compound, symmetry, system, functional, excess of the least direct gap over the band gap in PBEsol-1/2 on Bi 6p [eV]
Rb2BiH, "Pnma, no. 62", shells: Bi 6p, PBEsol-1/2 on Bi 6p, 0.03